DFT results

Crystal & Symmetry & Method & Result \\
\hline
Y$_{2}$RhAl$_{3}$ & P6$_{3}$/mmc, no. 194 & r²SCAN & V$_{zz}$ at the Y nucleus 3.10 ×10²¹ V/m²; η$_{Q}$(Y) 0.00; V$_{zz}$ at the Rh nucleus 3.02 ×10²¹ V/m²; η$_{Q}$(Rh) 0.00; V$_{zz}$ at the Al nucleus -1.71 ×10²¹ V/m²; η$_{Q}$(Al) 0.30 \\
KCd(NO$_{2}$)$_{3}$ & R3, no. 146 & r²SCAN & V$_{zz}$ at the K nucleus -0.26 ×10²¹ V/m²; η$_{Q}$(K) 0.00; unsigned quadrupole coupling constant (QCC) of K 0.386 MHz; highest nuclear quadrupole resonance frequency of potassium 0.193 MHz; V$_{zz}$ at the Cd nucleus -2.13 ×10²¹ V/m²; η$_{Q}$(Cd) 0.00 \\
Ra2AsBr & R-3m & r2SCAN+rVV10 & V$_{zz}$ at the Ra nucleus 11.4 ×10²¹ V/m²; η$_{Q}$(Ra) 0.00; V$_{zz}$ at the As nucleus 2.70 ×10²¹ V/m²; η$_{Q}$(As) 0.00; unsigned quadrupole coupling constant (QCC) of As 20.3 MHz; highest nuclear quadrupole resonance frequency of arsenic 10.2 MHz \\
Ba$_{8}$As$_{3}$NI$_{4}$ & R$\bar{3}$m, no. 166 & r2SCAN+rVV10 & V$_{zz}$ at the As nucleus 3.00 ×10²¹ V/m²; η$_{Q}$(As) 0.92; unsigned quadrupole coupling constant (QCC) of As 22.6 MHz; highest nuclear quadrupole resonance frequency of arsenic 12.8 MHz; V$_{zz}$ at the N nucleus 0.61 ×10²¹ V/m²; η$_{Q}$(N) 0.00 \\
Cu2HfTe2Se & C2/m & r²SCAN & V$_{zz}$ at the Hf nucleus -11.8 ×10²¹ V/m²; η$_{Q}$(Hf) 0.26; unsigned quadrupole coupling constant (QCC) of Hf 962 MHz; highest nuclear quadrupole resonance frequency of hafnium 205 MHz; V$_{zz}$ at the Se nucleus -11.1 ×10²¹ V/m²; η$_{Q}$(Se) 0.57 \\
Ba$_{3}$B$_{2}$N$_{4}$ & Immm, no. 71 & r²SCAN & V$_{zz}$ at the B nucleus -3.41 ×10²¹ V/m²; η$_{Q}$(B) 0.01; unsigned quadrupole coupling constant (QCC) of B 3.35 MHz; highest nuclear quadrupole resonance frequency of boron 1.67 MHz; V$_{zz}$ at the N nucleus -2.04 ×10²¹ V/m²; η$_{Q}$(N) 0.07 \\
Sc$_{4}$RhCu$_{2}$Ag & R$\bar{3}$m, no. 166 & r²SCAN & V$_{zz}$ at the Ag nucleus -1.41 ×10²¹ V/m²; η$_{Q}$(Ag) 0.00 \\
Rb$_{2}$Ni$_{3}$Te$_{4}$ & Fmmm, no. 69 & r2SCAN+rVV10 & V$_{zz}$ at the Rb nucleus 3.17 ×10²¹ V/m²; η$_{Q}$(Rb) 0.53; unsigned quadrupole coupling constant (QCC) of Rb 10.2 MHz; highest nuclear quadrupole resonance frequency of rubidium 5.35 MHz; V$_{zz}$ at the Te nucleus -3.83 ×10²¹ V/m²; η$_{Q}$(Te) 0.38 \\